| Formula | Space group | Case | Method | Remark | Result |
|---|---|---|---|---|---|
| Ti4VGe3 | I4/mcm | (101) surface, 11.1 Å film | DFT-r2SCAN | - | DOS within ~0.2 eV of EF 0.885 states/eV per atom |
| Co2InNb2 (100) surface | P4/mbm | 10.5 Å film | DFT-PBEsol | - | DOS within ~0.2 eV of EF 0.921 states/eV per atom |
| WB4 | P63/mmc | (10-10) surface, 7.6 Å film | r2SCAN+SOC | - | DOS within ~0.2 eV of EF 0.253 states/eV per atom |
| HfRu2Ge | Fm-3m | (110) surface, 6.6 Å film | r2SCAN+SOC | doubtful | DOS within ~0.2 eV of EF 0.674 states/eV per atom |
| Rh3Sb4Sr2 (001) surface | Fmmm | 13.3 Å film | HSEsol | - | DOS within ~0.2 eV of EF 0.479 states/eV per atom |
| Hf3Se6Te2V | Pm | free-standing 2D crystal, 2 layers | DFT-r2SCAN | - | DOS within ~0.2 eV of EF 0.279 states/eV per atom; spin polarisation of the electronic states near the Fermi level 60.55 %; maximum local spin moment 1.621 Bohr magnetons |
| TiVMo2N4 | P3m1 | (11-20) surface, 7.0 Å film | HSEsol+SOC | - | DOS within ~0.2 eV of EF 0.259 states/eV per atom |
| BaIrO3 | P63mc | (11-20) surface, 11.4 Å film | DFT-r2SCAN | - | DOS within ~0.2 eV of EF 0.424 states/eV per atom |
| Ga2Ta3Zr | Fmm2 | - | BEEF-vdW | - | DOS within ~0.2 eV of EF 0.507 states/eV per atom |
| NiSSe | R-3m | - | r2SCAN+rVV10 | - | DOS within ~0.2 eV of EF 0.434 states/eV per atom |
| NbNi2Sn | - | (110)-oriented slab, about 11 Å thick, with Pb for the outermost Sn | DFT-PBEsol | - | DOS within ~0.2 eV of EF 0.545 states/eV per atom |
| Au2Ni3Sn2 (10-11) surface | R-3m | 11.0 Å film | DFT-r2SCAN | - | DOS within ~0.2 eV of EF 0.575 states/eV per atom |
| Al3Pd4Zr (10-10) surface | R-3m | 3.8 Å film | HSEsol | - | DOS within ~0.2 eV of EF 0.497 states/eV per atom |
| CoPdTiZr (110) surface | P4mm | 8.3 Å film | DFT-r2SCAN | - | DOS within ~0.2 eV of EF 0.829 states/eV per atom |
| Al2CaPd4Y (11-20) surface | P-6m2 | 6.5 Å film | r2SCAN+D3(BJ) | - | DOS within ~0.2 eV of EF 0.489 states/eV per atom |
| ZrAl2Si | I4/mmm | (100) surface, 9.6 Å film | vdW-DF-C09 | - | DOS within ~0.2 eV of EF 0.399 states/eV per atom |
| CuZr8 (001) surface | I4/mmm | 8.4 Å film | DFT-PBEsol | - | DOS within ~0.2 eV of EF 1.175 states/eV per atom |
| NbO2 | P21/c | (001) surface, 7.6 Å film | DFT-PBEsol | - | DOS within ~0.2 eV of EF 0.390 states/eV per atom |
| K2BF6 | Cm | - | TASK | - | DOS within ~0.2 eV of EF 0.521 states/eV per atom |
| MoO2Sc (11-20) surface | R-3m | 4.5 Å film | vdW-DF-cx | doubtful: a missing or small moment may come from starting with too little spin, or none | DOS within ~0.2 eV of EF 0.565 states/eV per atom |
| AgPt2Sc4Zn (11-20) surface | R-3m | 7.0 Å film | DFT-r2SCAN | - | DOS within ~0.2 eV of EF 0.757 states/eV per atom |
| Zr3GeO | Cmcm | (110) surface, 6.7 Å film | vdW-DF2 | - | DOS within ~0.2 eV of EF 0.945 states/eV per atom |
| Si2CGe | Fmm2 | - | r2SCAN+D3(BJ) | - | DOS within ~0.2 eV of EF 0.036 states/eV per atom |
| Au2BiSn (11-20) surface | P-6m2 | 8.9 Å film | MS-PBEl | - | DOS within ~0.2 eV of EF 0.434 states/eV per atom |